We ran transition-state theory on rev-vdW-DF2//r2SCAN+rVV10 (no better than guessing on published processes) on the initial uptake of Mo(CO)6 with no inhibitor on Si0.5Ge0.5(100)-(2×1), with one H on each dimer atom versus amorphous SiO2 with 4.1 OH per nm² (p_precursor = 10 Pa) (remark: this method missed its lab check on sticking probabilities; first steps on ideal surfaces, not a film's selectivity; one patch of a glass that a learned potential made; the slab has a lower form; this approach missed its lab check on selectivity) and found that its log10 of the uptake rate on H-terminated SiGe over that on SiO2 (150 °C) is -4.3, its log10 of the uptake rate on H-terminated SiGe over that on SiO2 (250 °C) is -3.2 and its log10 of the uptake rate on H-terminated SiGe over that on SiO2 (350 °C) is -2.5.